Ru(cyclo-C(CHCH₃)CHCHCHCH)* → Ru* + cyclo-C(CHCH₃)CHCHCHCH* on Ru(0001) by harmonic transition-state theory on optB88-vdW//rev-vdW-DF2 (remark: the same calculation in rev-vdW-DF2 missed its lab check on barriers; an adsorbate's ring lies on the surface, and has nearly left its metal; the barrier may be too low, as DFT didn't follow the whole path) -> base-10 logarithm of the forward reaction rate constant in s⁻¹ at 200 °C 8.1, base-10 logarithm of the forward reaction rate constant in s⁻¹ at 300 °C 8.9, base-10 logarithm of the forward reaction rate constant in s⁻¹ at 400 °C 9.6
SiHOC(CH₃)(CHC(CH₃)(O))* → SiOC(CH₃)(CHC(CH₃)(O))* + H* on Co/Si-terminated CoSi₂(110) by harmonic transition-state theory on rev-vdW-DF2 (remark: this method missed its lab check on barriers) -> base-10 logarithm of the forward reaction rate constant in s⁻¹ at 200 °C 8.8, base-10 logarithm of the forward reaction rate constant in s⁻¹ at 300 °C 9.6, base-10 logarithm of the forward reaction rate constant in s⁻¹ at 400 °C 10.2, log10 of the reverse rate constant in s⁻¹ at 300 °C, per site at unit coverages 11.6
reaction AlH3(N(CH3)3)* → AlH2(N(CH3)3)* + H* on Al-terminated θ-CuAl2(001) precovered with 2.2 Me-amd per nm², 1.83 nm² cell, Me-amd: N,N'-dimethylacetamidinate by harmonic transition-state theory on RPBE//rev-vdW-DF2 (remark: the layer has a lower arrangement that the search missed; the layer rearranges into a higher form than its reference, and a lower one may exist; may be too fast, as any rise to the separated fragments isn't counted; the reactant is unbound in this method, so this means little) -> base-10 logarithm of the forward reaction rate constant in s⁻¹ at 200 °C 9.6, base-10 logarithm of the forward reaction rate constant in s⁻¹ at 300 °C 10.3, base-10 logarithm of the forward reaction rate constant in s⁻¹ at 400 °C 10.9
reaction Rh(C2H4)2(Cp)* → Rh(cyclo[CCHCHCHCH])(C2H4)2* + H* on Rh(211) by harmonic transition-state theory on rev-vdW-DF2 (remark: this method missed its lab check on barriers; an adsorbate's ring lies on the surface, and has nearly left its metal; the barrier may be far too high, as the path may not begin at the reactant's lowest pose; only an estimate, as no saddle converged) -> base-10 logarithm of the forward reaction rate constant in s⁻¹ at 200 °C 10.7, base-10 logarithm of the forward reaction rate constant in s⁻¹ at 300 °C 11.3, base-10 logarithm of the forward reaction rate constant in s⁻¹ at 400 °C 11.7, log10 of the reverse rate constant in s⁻¹ at 300 °C, per site at unit coverages -2.8